Computed values

PBEsol ΔSCF on r²SCAN+rVV10 geometries run on amorphous SiO2 with 4.1 OH groups/nm², O atom (in ClHHfO; bonded to H and Hf) of the adsorbed product of the step (O)2HfCl2* + H2O → (O)2HfCl(OH)* + HCl (earlier: HfCl4 binds at O-H and loses Cl as HCl, then the grafted group loses Cl as HCl to another O-H), adsorbed at a surface density of 0.69 × 10¹⁴ per cm² (remark: not checked against measurements; one small patch, and a learned potential made the glass; the surface is metastable, as it has a lower form; the product may have lower forms) finished: ΔEB(O 1s) relative to O bound to 2 H in H2O(g) = -1.96 eV
DFT (r2SCAN) run on a-In-Zn-O (In:Zn = 1:5) containing an H_i defect, q = +1, O–H group with O–Zn = 2.04, 2.05 Å, O–In = 2.14 Å, H···O = 2.02 Å to the next O (remark: a learned potential made the glass; this method's wavenumbers just missed their lab check) finished: harmonic wavenumber of the O–H stretching mode = 3482 cm^-1, O-H bond length = 0.979 angstrom, Bader charge of H = 0.62 e